Simulation summary

Pt3BaSi(111) surface in P4mm, #99; r²SCAN; surface energy: 0.9 J/m²
Zr2ReIn in Fm-3m, (331) surface; r²SCAN; surface energy: 1.7 J/m²
FeMo5Ta6(121) surface in Immm, #71; r²SCAN; surface energy: 3.1 J/m²
chalcopyrite InLiSe2(110) surface; r2SCAN+rVV10; surface energy: 0.6 J/m²
PtLa2Ge3(30-31) surface in P6/mmm, #191; r²SCAN; surface energy: 1.1 J/m²
double perovskite Ca3TeO6(11-3) surface; r2SCAN+rVV10; surface energy: 1.5 J/m²
Al2CaO4(10-1) surface in P2_1, #4; r²SCAN; surface energy: 1.2 J/m²
Ti2C in R-3m, (10-14) surface; r²SCAN; surface energy: 2.0 J/m²
NiAs-type SnAu(11-22) surface; r²SCAN; surface energy: 0.7 J/m²
TlSeS(10-1) surface in C2, #5; r2SCAN+rVV10; surface energy: 0.3 J/m²
Th3B2C3 in P2/m, (001) surface; GGA-PBEsol; surface energy: 1.2 J/m²
CuZnTe2 in I-42d, (114) surface; r2SCAN+rVV10; surface energy: 0.6 J/m²